Within r2SCAN, Ni3Ti-type Pt3Ti (-1% (0001) biaxial strain) (remark: doubtful: the average over energy may be far from the value at the Fermi level itself, and can even change the other way) is found to have a density of states within about 0.4 eV of the Fermi level of 0.504 states/eV per atom.

Within r²SCAN+rVV10, Cu3W4YO12 [Im-3] (constrained to the YCr4Cu3O12 lattice) is found to have a density of states within about 0.4 eV of the Fermi level of 0.377 states/eV per atom.

Ni2PtCo2Mn3 [Fmm2] (+1.2% (001) biaxial strain) was studied in PBEsol (remark: doubtful), where its density of states within about 0.4 eV of the Fermi level equals 1.182 states/eV per atom, its largest spin moment on one atom equals 2.839 μB, its energy relative to the unstrained cell equals 3.465 meV/atom and its mean in-plane stress, positive in tension equals 3.880 GPa.

Within PBEsol, AlIr6Zn5 [Immm] (under uniaxial strain of +2% in the [100] direction) is found to have a density of states within about 0.4 eV of the Fermi level of 0.727 states/eV per atom, an energy relative to the unstrained cell of 4.500 meV/atom and a uniaxial stress, positive in tension of 5.398 GPa.

Within PBEsol, Sc4AsTeSe3 [P-1] (P-1 order with 44% unlike pairs) is found to have a density of states within about 0.4 eV of the Fermi level of 0.320 states/eV per atom and an energy relative to the Cm order of -7.635 meV/atom.

Within r2SCAN, In3AgAu3Sb2 [F222] is found to have a density of states within about 0.4 eV of the Fermi level of 0.304 states/eV per atom.

ScCdMgN [P2/m] was studied in AM05, where its density of states within about 0.4 eV of the Fermi level equals 0.747 states/eV per atom.

Within PBEsol, Ti2WNbO8 [C222] is found to have a density of states within about 0.4 eV of the Fermi level of 0.418 states/eV per atom.